First-principles data

gas-phase ion-pair formation e⁻ + C6F5 → C6F4⁺ (SMILES Fc1c#cc(F)c(F)c1F) + F⁻ + e⁻, parent molecule: pentafluorophenyl radical by PBE0-D3(BJ)//ωB97X-D3(BJ) (remark: not checked against measurements) → reaction threshold energy from thermochemistry at 0 K 10.54 eV
the gas-phase dissociative ionization e⁻ + GeH3Et → GeH2Et + H⁺ + 2 e⁻ by PBE0-D3(BJ)//ωB97X-D3(BJ) (remark: not checked against measurements) → reaction threshold energy from thermochemistry at 0 K 17.10 eV
gas-phase dissociative ionization e⁻ + Ti(OtBu)3 → Ti(OtBu)2 + OtBu⁺ (rearranged) + 2 e⁻ by B2GP-PLYP-D3(BJ)//ωB97X-D3(BJ) (remark: not checked against measurements) → reaction threshold energy from thermochemistry at 0 K 10.65 eV
gas-phase dissociative electron attachment e⁻ + SiCl3(OtBu) → SiCl3 + OtBu⁻ by r2SCAN-D4//ωB97X-D3(BJ) (remark: not checked against measurements) → reaction threshold energy from thermochemistry at 0 K 3.04 eV